Simulation summary

With DFT-PBEsol, we obtain for Pb5Se4Te (No. 12) a lattice parameter a of 14.46 angstrom, a lattice parameter b of 4.364 angstrom, a c of 10.69 angstrom, a ρ_calc of 8.367 g/cm^3, an average distance from each atom to its closest neighbor of 3.055 angstrom and a β (conventional cell) of 119.5 degrees. With DFT-PBE, we obtain for N_{O} (site 1 of 6) in LaGd3O6 (No. 6) (1/18 substitution) a lattice parameter a of 6.020 angstrom, a lattice parameter b of 3.790 angstrom, a c of 6.614 angstrom, a mean distance between the dopant and its 12 nearest neighbours of 2.862 angstrom and an atomic volume change ΔΩ/Ω0 of 0.506 %. Calculations on Li_{Sn} (site 1 of 4) in Sn4GeSeTe4 (No. 8) (dopant: Li, 8.33%) with DFT-PBEsol yield a lattice parameter a of 7.467 angstrom, a lattice parameter b of 4.307 angstrom, a c of 17.88 angstrom, a mean distance between the dopant and its 6 nearest neighbours of 2.975 angstrom and an atomic volume change ΔΩ/Ω0 of -2.233 %. With DFT (LDA), we obtain for Bi substituting for Ge (site 4 of 6) in SnGe6Pb (P3m1) (1 in 24) a lattice parameter a of 4.185 angstrom, a c of 13.79 angstrom, a mean distance between the dopant and its 4 nearest neighbours of 2.782 angstrom and an atomic volume change ΔΩ/Ω0 of 2.436 %. With DFT-PBE, we obtain for Ga4AlB3N8 (No. 25) a lattice parameter a of 2.930 angstrom, a lattice parameter b of 5.901 angstrom and a c of 8.551 angstrom. With DFT (r2SCAN), we obtain for Ti_{Hf} in HfZrN2 (No. 164) (1/8 substitution) a lattice parameter a of 3.149 angstrom, a c of 10.88 angstrom, a mean distance between the dopant and its 6 nearest neighbours of 2.242 angstrom and an atomic volume change ΔΩ/Ω0 of -0.901 %. Calculations on Ce_{Sn} in SnGeSiN4 (No. 24) (1/4 substitution) with DFT-PBEsol yield a lattice parameter a of 6.970 angstrom, a lattice parameter b of 6.420 angstrom, a c of 7.289 angstrom and a mean distance between the dopant and its 4 nearest neighbours of 2.210 angstrom. Calculations on GaAlNAs (Pmm2) with DFT-PBE yield a lattice parameter a of 3.533 angstrom, a lattice parameter b of 3.671 angstrom and a c of 5.104 angstrom. With DFT-PBE, we obtain for CsLiBr2 (No. 129) a lattice parameter a of 5.230 angstrom, a c of 10.14 angstrom, a ρ_calc of 3.589 g/cm^3, an average distance from each atom to its closest neighbor of 2.873 angstrom and an average Br nearest-neighbor distance of 2.636 angstrom. Calculations on N substituting for O (next to 6 Mg) in Mg6CdZnO8 (P4/mmm) (1 in 16) with DFT-PBEsol yield a lattice parameter a of 4.318 angstrom, a c of 8.626 angstrom, a mean distance between the dopant and its 6 nearest neighbours of 2.148 angstrom and an atomic volume change ΔΩ/Ω0 of 0.232 %. Calculations on GeSb2Se2Te2 (No. 160) with rVV10 yield a lattice parameter a of 4.221 angstrom, a c of 40.68 angstrom, a ρ_calc of 5.788 g/cm^3, an average distance from each atom to its closest neighbor of 2.939 angstrom and a mean interlayer distance of 13.56 angstrom. Calculations on In substituting for Sn in SnSiO4 (Cmmm) (1 in 4) with DFT (LDA) yield a lattice parameter a of 6.256 angstrom, a lattice parameter b of 6.433 angstrom, a c of 2.927 angstrom, a mean distance between the dopant and its 6 nearest neighbours of 2.080 angstrom and an atomic volume change ΔΩ/Ω0 of 1.183 %. With DFT-PBE, we obtain for Cd5HgSTe5 (P3m1) a lattice parameter a of 4.607 angstrom and a c of 22.66 angstrom. Calculations on orthorhombic PtSi (Pnma) with DFT-PBEsol yield a lattice parameter a of 5.581 angstrom, a lattice parameter b of 3.606 angstrom, a c of 5.911 angstrom, a ρ_calc of 12.46 g/cm^3, an average distance from each atom to its closest neighbor of 2.421 angstrom and a minimum interatomic distance of 2.421 angstrom. Experimentally, it has a = 5.93 Å (oP8, on the paper's own axes) and a density of 12.4 g/cm³ (orthorhombic, 298 K). Calculations on Sn_{Ga} (site 2 of 4) in InGaSe2 (No. 156) (dopant: Sn, 8.33%) with r2SCAN+D3(BJ) yield a lattice parameter a of 3.907 angstrom, a c of 33.09 angstrom, a mean distance between the dopant and its 4 nearest neighbours of 2.731 angstrom and an atomic volume change ΔΩ/Ω0 of 1.312 %. With DFT-PBEsol, we obtain for CoCu4 (No. 12) a lattice parameter a of 8.337 angstrom, a lattice parameter b of 2.472 angstrom, a c of 6.167 angstrom, a ρ_calc of 9.335 g/cm^3, an average distance from each atom to its closest neighbor of 2.472 angstrom and a β (conventional cell) of 118.8 degrees.